Compound & Symmetry & Case & Functional & Remark & E_f [eV] \\
\hline
CsCdN3O6 & R3 & neutral N vacancy, 33-atom cell, from the pure elements & HSE06 & - & 1.16 \\
Ca₂Ga₃HfPt₄ & P4̄m2 & neutral C in an interstitial position (Cᵢ), relative to the pure elements, supercell of 30 atoms & r²SCAN & - & 1.13 \\
GePt₄Si₃Ti₄ & I4̄2m & neutral Pt on the Ti site (Pt_Ti) (site 2 of 2), relative to the pure elements, supercell of 24 atoms & PBEsol & doubtful: it includes the strain energy of another functional's geometry & 4.21 \\
Ti10PdSb5 & C2 & neutral Pd-on-Ti antisite (6-fold site), 32-atom cell, from the pure elements & LDA & doubtful: it includes the strain energy of another functional's geometry & 0.61 \\